First-principles data

TiHfZr2 in Cmmm, #65 | GGA-PBEsol | D_calc 8.182 g/cc | average nearest-neighbor distance ⟨d_NN⟩ 3.080 Å | cell parameter a 6.174 Å | b 8.677 Å | lattice parameter c 3.097 Å | avg. NN distance at the Ti site (12 neighbors) 3.084 Å
YSbV2O8 in P2, #3 | HSE06 hybrid DFT | D_calc 4.076 g/cc | average nearest-neighbor distance ⟨d_NN⟩ 1.784 Å | cell parameter a 5.307 Å | b 6.085 Å | lattice parameter c 6.113 Å | lattice angle β of the conventional cell 114.6 deg
YAl2GaN4 in Pmm2, #25 | HSE06 hybrid DFT | D_calc 4.542 g/cc | average nearest-neighbor distance ⟨d_NN⟩ 1.958 Å | cell parameter a 3.264 Å | b 6.652 Å | lattice parameter c 4.522 Å | avg. NN distance at the Al site (4 neighbors) 1.927 Å
Sr2Ca2Cd2As2SbP in Cm, #8 | HSE06 hybrid DFT | D_calc 4.678 g/cc | average nearest-neighbor distance ⟨d_NN⟩ 2.851 Å | cell parameter a 17.19 Å | b 4.433 Å | lattice parameter c 7.293 Å | lattice angle β of the conventional cell 90.61 deg
KCdP in P-6m2 | HSE06 hybrid DFT | D_calc 3.524 g/cc | average nearest-neighbor distance ⟨d_NN⟩ 2.894 Å | cell parameter a 4.388 Å | lattice parameter c 5.157 Å | avg. NN distance at the K site (12 neighbors) 3.615 Å
AgCu in Pm-3m, #221 | r2SCAN meta-GGA | D_calc 9.896 g/cc | average nearest-neighbor distance ⟨d_NN⟩ 2.653 Å | cell parameter a 3.064 Å | avg. NN distance at the Ag site (8 neighbors) 2.653 Å [measured: AgCu (amorphous): density 9.75 g/cm³ (metallic glass)]
Cr3Mo2WB6 in C2 | r2SCAN meta-GGA | D_calc 8.848 g/cc | average nearest-neighbor distance ⟨d_NN⟩ 2.022 Å | cell parameter a 6.726 Å | b 8.170 Å | lattice parameter c 4.275 Å | lattice angle β of the conventional cell 107.6 deg
NaLuP2O6 in R3, #146 | r2SCAN meta-GGA | D_calc 4.211 g/cc | average nearest-neighbor distance ⟨d_NN⟩ 1.698 Å | cell parameter a 5.210 Å | lattice parameter c 17.91 Å | avg. NN distance at the P site (6 neighbors) 2.336 Å